{"compound": "ordered In0.125Ga0.375Al0.5As", "space_group": "No. 6", "system": "neutral As-on-Ga antisite defect (As_Ga) (site 1 of 3), supercell size: 32 atoms", "method": "r²SCAN", "average outward breathing displacement of the defect's nearest neighbours [angstrom]": 0.124, "largest displacement of a host atom [angstrom]": 0.163}
{"compound": "Ba2SrAu3In9", "space_group": "No. 42", "method": "PET-OMAD-S (machine-learned potential)", "volume per atom [Å³ per atom]": 26.6}
{"compound": "GaAl5P3Sb3", "space_group": "No. 25", "method": "PET-MAD-S 1.6 (machine-learned potential)", "VRH shear modulus G [GPa]": 36.52, "Young's modulus (Voigt–Reuss–Hill average) [GPa]": 91.78, "ν_VRH": 0.256, "empirically estimated Vickers hardness [GPa]": 5.515, "longitudinal acoustic velocity (polycrystalline average) [km/s]": 5.463, "aggregate shear-wave velocity VS [km/s]": 3.127}
{"compound": "Ag2ZnF5", "space_group": "No. 9", "system": "In substituting for Zn (In_Zn), sublattice concentration 1/4", "method": "PBEsol", "⟨d⟩ from the doped site to its 6 NNs [angstrom]": 2.087, "change in average atomic volume [%]": 2.452}
{"compound": "MnPt4PdAs", "space_group": "No. 123", "system": "Mo substituting for Mn (Mo_Mn), sublattice concentration 1/4", "method": "PBEsol", "lattice parameter a [angstrom]": 3.939, "c-axis length [angstrom]": 6.984, "⟨d⟩ from the doped site to its 12 NNs [angstrom]": 2.742, "change in average atomic volume [%]": 0.609}
{"compound": "3C-GaP", "system": "Re substituting for Ga (Re_Ga), sublattice concentration 1/16", "method": "r²SCAN", "lattice parameter a [angstrom]": 5.448, "⟨d⟩ from the doped site to its 4 NNs [angstrom]": 2.292, "change in average atomic volume [%]": -0.205}
{"compound": "V3Mo2(11-20)", "space_group": "No. 166", "system": "6.3 Å thick film", "method": "HISS", "near-Fermi-level density of states (DOS, window half-width ≈ 0.2 eV) [states/eV per atom]": 0.866}
{"compound": "RbO8", "space_group": "No. 123", "system": "neutral native O interstitial (O_i), supercell size: 36 atoms", "method": "r2SCAN+D3(BJ)", "remark": "doubtful: the cell, or its vacuum, may be too small for this result", "largest displacement of a host atom [angstrom]": 0.799}
{"compound": "NdCoSb2", "space_group": "P4/nmm", "method": "PBEsol+U", "magnetic moment per atom [μ_B/atom]": 0.97}
{"compound": "Sn2Si5CGe6", "space_group": "No. 1", "system": "neutral vacant Sn site (Va_Sn), supercell size: 42 atoms", "method": "TASK", "calculated largest gap near EF [eV]": 0.685, "calculated HOMO-LUMO gap [eV]": 0.000}
{"compound": "FeCoPt2Ni3", "space_group": "No. 10", "method": "HSE06", "remark": "doubtful: it includes the strain energy of another functional's geometry", "formation energy referenced to the R-3m phases of Co2Pt2Ni3 and Fe2Pt2Ni3 [meV/atom]": -39.77}
{"compound": "CsRbTe", "space_group": "No. 216", "system": "neutral vacant Te site (Va_Te), supercell size: 24 atoms", "method": "r2SCAN0", "calculated largest gap near EF [eV]": 1.844, "calculated HOMO-LUMO gap [eV]": 1.537}
{"compound": "SrTcO3(001)", "space_group": "No. 12", "system": "8.2 Å thick film", "method": "LDA", "VBM depth below vacuum [eV]": 4.34}
{"compound": "CoNiCu2(11-20)", "space_group": "No. 166", "system": "6.2 Å thick film", "method": "MACE-MPA-0 (machine-learned potential)", "surface energy σ [J m-2]": 2.00}
{"compound": "ordered Cd0.5Zn0.5S", "space_group": "No. 115", "method": "LDA", "calculated Eg (direct) [eV]": 1.368}
{"compound": "Pd8SnAs2(100)", "space_group": "No. 2", "system": "13.4 Å thick film", "method": "PBEsol", "near-Fermi-level density of states (DOS, window half-width ≈ 0.2 eV) [states/eV per atom]": 0.429}